Calculated properties

interstitial C near the SiO2/4H-SiC interfaces on both polar faces, 4H-SiC(000-1)/a-SiO2, C face, interface 2, 0.9 Å into a-SiO2, with 2 O + 1 Si nearest neighbours in charge state +1 and 2 O + 2 Si in charge state -2
functional: TASK
remark: one site in one model; includes a wider rearrangement of the stack; the defect moves or rebonds away from this site; not converged with the cell's size; its depth differs with its charge; the same calculation in HSE06 missed its lab check
defect effective U parameter centered on charge state -1: 0.62 eV

Hf0.5Zr0.5O2 in the antipolar orthorhombic Pbca structure with a non-compensated O vacancy content of 3.12% (per O site), relaxed lattice parameters and positions (zero stress), one Hf16Zr16O62 SQS, no configurational averaging
functional: r²SCAN
remark: not checked against measurements
total energy difference with respect to the polar Pca2_1 polymorph: -15.4 meV per formula unit

the reaction C2H6* → 2 CH3* on Si-terminated C54-TiSi2(111)
functional: r2SCAN+rVV10//rev-vdW-DF2
remark: not checked against measurements
Δ_rE for separately adsorbed species: -0.06 eV

a single P adatom on bare TiN(100)
functional: r2SCAN+rVV10
remark: the program warned about an electronic state
nearest N neighbor distance at the minimum-energy binding site: 1.75 Å
h_ad at the global-minimum site (zero at the clean surface's outermost atom): 1.56 Å
Bader charge in the most favourable adsorption site: -0.13 e
abs(μ_spin) on the adatom (Hirshfeld, lowest site): 0.00 μB